DFT results

formula & symmetry & theory & remark & energy of mixing from Li2InAlSe4 and Li2InAlS4 in the I-42m structure [meV/atom] \\
\hline
Li2InAlSe2S2 & C2 & mBEEF & doubtful: it includes the strain energy of another functional's geometry & 3.231 \\